HZO [Cmmm], Re substitutional on Hf, atoms exchanged with reservoirs of the pure elements
functional: HSE
remark: a hybrid suits this metal reservoir poorly; not checked against measurements
formation energy with Fermi level at valence band top (charge -1): 11.46 eV
formation energy with Fermi level at valence band top (charge -2): 16.48 eV
formation energy with Fermi level at valence band top (charge -3): 21.74 eV

BiSbTe3 [P2/m], Rh substitutional on Bi, alloy with ordered site occupancies, growth conditions best suited to forming the defect, μ_Rh − μ_Rh(elemental) = -1.4 eV, μ_Bi − μ_Bi(elemental) = -0.61 eV
functional: r2SCAN+rVV10 with HSE06 band edges
remark: an unsure finite-size correction; not checked against measurements
formation energy with Fermi level at valence band top (charge 0): 1.06 eV
formation energy with Fermi level in mid gap: 1.06 eV

Ga3AlP4 [P-43m], Fe on Al's site, an ordered alloy, in the growth that favours it most, with chemical potentials relative to the elements of -0.09 eV for Fe and -0.69 eV for Al
functional: r2SCAN with HSE06 band edges
remark: not checked against measurements
formation energy with Fermi level at valence band top (charge 0): 1.47 eV
formation energy with Fermi level at valence band top (charge -1): 2.55 eV
formation energy with Fermi level at valence band top (charge -2): 4.56 eV
formation energy with Fermi level in mid gap: 1.40 eV

zircon (ZrSiO4), Cr substitutional on Zr, optimal growth conditions for doping, Cr at -4.49 eV and Zr at -9.29 eV on a chemical-potential scale where the pure elements are 0
functional: r2SCAN with HSE06 band edges
remark: not checked against measurements
formation energy with Fermi level at valence band top (charge +2): 1.57 eV
formation energy with Fermi level at valence band top (charge +1): 1.92 eV
formation energy with Fermi level at valence band top (charge 0): 2.79 eV
formation energy with Fermi level at valence band top (charge -1): 4.67 eV
formation energy with Fermi level at valence band top (charge -2): 9.46 eV
formation energy with Fermi level in mid gap: 1.45 eV

alpha-antimony(III) telluride, B substitutional on Te, Wyckoff position 6c, coordinated by 3 Sb at an average distance of 3.00 Å, most favourable growth conditions, Δμ_B = 0 eV and Δμ_Te = -0.22 eV relative to the elemental phases
functional: r2SCAN+rVV10 with HSE06 band edges + a hydrogenic model with r2SCAN's band mass
remark: an unsure finite-size correction; not checked against measurements
formation energy with Fermi level at valence band top (charge 0): 2.65 eV

cubic dysprosia, Be substitutional on Dy, Wyckoff 8a site with 6 O neighbours, mean distance 2.28 Å, under the most favourable growth conditions, Δμ_Be = -4.85 eV and Δμ_Dy = -7.83 eV relative to the elemental phases
functional: r2SCAN with HSE06 band edges
remark: the guest's 4f shell is frozen; not checked against measurements
formation energy with Fermi level at valence band top (charge +3): 1.13 eV
formation energy with Fermi level at valence band top (charge +2): 1.86 eV
formation energy with Fermi level at valence band top (charge -1): 5.14 eV
formation energy with Fermi level in mid gap: 2.41 eV

wurtzite beryllium oxide, K substitutional on Be, optimal growth conditions for doping, K at -1.59 eV and Be at -4.85 eV on a chemical-potential scale where the pure elements are 0
functional: r2SCAN with HSE06 band edges
remark: not converged with the cell's size; not checked against measurements
formation energy with Fermi level at valence band top (charge -1): 9.07 eV
formation energy with Fermi level in mid gap: 4.29 eV

Ge4Se3S [P-1], Au substitutional on Ge, ordered alloy, site 2i, 1 × S + 2 × Se at ⟨d⟩ = 2.53 Å, defect-favouring growth conditions, Δμ(Au) = 0 eV and Δμ(Ge) = 0 eV vs. the elements
functional: r2SCAN+rVV10 with HSE06 band edges
remark: not checked against measurements
formation energy with Fermi level at valence band top (charge 0): 1.42 eV
formation energy with Fermi level at valence band top (charge -1): 1.52 eV
formation energy with Fermi level at valence band top (charge -2): 2.72 eV
formation energy with Fermi level at valence band top (charge -3): 3.71 eV
formation energy with Fermi level in mid gap: 0.79 eV

silicon carbodiimide nitride [Aea2], interstitial Mo, μ_Mo = -1.71 eV referenced to elemental Mo
functional: r2SCAN with HSE06 band edges
remark: a lower state may be missing; the host itself is unstable; the chemical potentials are unsure; an unsure finite-size correction; not checked against measurements
formation energy with Fermi level at valence band top (charge +4): 1.16 eV
formation energy with Fermi level at valence band top (charge +3): 0.29 eV
formation energy with Fermi level at valence band top (charge +2): 1.12 eV
formation energy with Fermi level at valence band top (charge -3): 18.51 eV
formation energy with Fermi level at valence band top (charge -4): 24.02 eV

Ge4SeS3 [P-1], K substitutional on Ge, an ordered alloy, on the 2i site with 3 S neighbours at a mean 2.44 Å, with chemical potentials relative to the elements of 0 eV for K and 0 eV for Ge
functional: r2SCAN+rVV10 with HSE06 band edges + a hydrogenic model with r2SCAN's band mass
remark: not checked against measurements
formation energy with Fermi level at valence band top (charge 0): -1.30 eV

magnesium zinc selenide (MgZnSe2) [P-4m2], C substitutional on Mg, ordered structure, atoms exchanged with the bulk elements
functional: HSE
remark: not checked against measurements
formation energy with Fermi level at valence band top (charge -2): 12.41 eV

rhombohedral bismuth(III) selenide, interstitial Al, under the most favourable growth conditions for the dopant, Δμ_Al = -1.53 eV relative to the elemental phase
functional: r2SCAN+rVV10 with HSE06 band edges + a hydrogenic model with r2SCAN's band mass
remark: a lower state may be missing; not checked against measurements
formation energy with Fermi level at valence band top (charge +2): -0.25 eV
formation energy with Fermi level at valence band top (charge +1): 0.55 eV
formation energy with Fermi level at valence band top (charge 0): 1.36 eV

2H-molybdenum ditelluride [P63/mmc], Cu substitutional on Mo, optimal growth conditions for doping, Cu at -0.14 eV and Mo at -0.92 eV on a chemical-potential scale where the pure elements are 0
functional: r2SCAN+rVV10 with HSE06 band edges
remark: not checked against measurements
formation energy with Fermi level at valence band top (charge +1): 2.21 eV
formation energy with Fermi level at valence band top (charge 0): 2.58 eV
formation energy with Fermi level at valence band top (charge -1): 3.32 eV
formation energy with Fermi level at valence band top (charge -2): 4.17 eV
formation energy with Fermi level in mid gap: 2.58 eV

magnesium aluminate spinel [Fd-3m], interstitial Au, atoms exchanged with reservoirs of the pure elements
functional: HSE
remark: a lower state may be missing; an unsure finite-size correction; not checked against measurements
formation energy with Fermi level at valence band top (charge +5): 0.64 eV

magnesium zinc selenide (MgZn3Se4) [P-43m], Li substitutional on Mg, alloy with ordered site occupancies, growth conditions best suited to forming the defect, μ_Li − μ_Li(elemental) = -2.13 eV, μ_Mg − μ_Mg(elemental) = -2.91 eV
functional: r2SCAN with HSE06 band edges + a polaron self-interaction correction
remark: not checked against measurements
formation energy with Fermi level at valence band top (charge 0): 0.94 eV

Zn2SnO4 [P4122], Re on Zn's site, on the 4a site with 6 O neighbours at a mean 2.13 Å, in the growth that favours it most, with chemical potentials relative to the elements of 0 eV for Re and -0.82 eV for Zn
functional: r2SCAN with HSE06 band edges
remark: an unsure finite-size correction; not checked against measurements
formation energy with Fermi level at valence band top (charge +4): -5.76 eV
formation energy with Fermi level at valence band top (charge +3): -5.14 eV